Formula; Symmetry; System; Theory; Remark; Result
alpha-CuAlBr4; P-42c; (101) surface, 10.0 Å film; PBEsol; -; ionisation energy 5.70 eV
KRhF6; R-3; (11-20) surface, 3.7 Å film; PBEsol; -; E_vac − E_F 7.49 eV
AuTe2Cl; P1; -; rVV10; -; "arithmetic mean of the Voigt and Reuss shear moduli 11.53 GPa; E_VRH 31.21 GPa; Hill-averaged Poisson ratio 0.353"
ClHOTh; R-3m; neutral Cl vacancy (VCl), 32-atom cell; HSE06+D3(BJ); -; "theoretical largest energy gap near the Fermi level 3.783 eV; theoretical energy of the lowest unoccupied state relative to the highest occupied state 1.076 eV; total spin moment per cell 1 Bohr magnetons; highest spin magnetic moment among all atomic sites 0.046 Bohr magnetons"
Al3V5(1 0 0) slab; I-4m2; 9.2 Å film; PBEsol; -; E_vac − E_F 4.57 eV
Co2Ni5Pt2; C2/m; -; SevenNet-0 (machine-learned potential); -; "arithmetic mean of the Voigt and Reuss shear moduli 67.60 GPa; E_VRH 185.9 GPa; Hill-averaged Poisson ratio 0.375; polycrystalline longitudinal elastic wave velocity v_l 5.231 km/s; polycrystalline transverse sound velocity 2.339 km/s; Debye temperature from elastic constants 343.5 K"
F6HgNaRb(11-20) slab; P312; 8.8 Å film; PBEsol; -; ionisation energy 7.67 eV
AlCoLa; Pbcm; -; r2SCAN; -; theoretical band gap 0.00 eV
Cd4HgMgS6; Cm; neutral S vacancy (VS) (site 4 of 6), 36-atom cell; PBEsol0; -; "theoretical largest energy gap near the Fermi level 3.041 eV; theoretical energy of the lowest unoccupied state relative to the highest occupied state 3.041 eV"
In6Mg6Sr; C2/m; neutral Mg vacancy (VMg) (site 3 of 3), 26-atom cell; r2SCAN; -; "average outward displacement of the defect's nearest neighbors -0.088 Å; largest displacement magnitude among host-lattice atoms 0.197 Å"
AsPt3Y(1 0 0) slab; I4mm; 10.0 Å film; LDA; -; theoretical band gap 0.00 eV
ordered CdSe0.75Te0.25; Amm2; neutral Cd vacancy (VCd) (next to 4 Se), 32-atom cell, from the pure elements; PBEsol+D3; doubtful: it includes the strain energy of another functional's geometry; defect formation energy 3.36 eV
CMoTi(11-20) slab; R3m; 7.5 Å film; PBEsol; -; E_vac − E_F 3.42 eV
AlCTaZr; P63mc; O-on-C substitution (OC), 5.56% O; LDA; -; N(E) within ~0.4 eV of E_F 0.337 states/eV per atom
HfPt9Zn2; P4/mmm; neutral Pt vacancy (VPt) (site 4 of 4), 24-atom cell, from the pure elements; PBEsol; -; defect formation energy 1.86 eV
Al2Fe3Ga; P4/mmm; -; PBEsol; -; "N(E) within ~0.2 eV of E_F 1.085 states/eV per atom; degree of spin polarisation around E_F -71.76 %; arithmetic mean of the Voigt and Reuss shear moduli 104.3 GPa; E_VRH 265.0 GPa; elastic stiffness c11 271.9 GPa; elastic stiffness c12 150.8 GPa"